First-principles data

| formula | symmetry | method | bulk modulus B [GPa] |
|---|---|---|---|
| Ba$_{2}$OsP$_{2}$ | I4/mmm | MACE-MPA-0 (machine-learned potential) | 37 |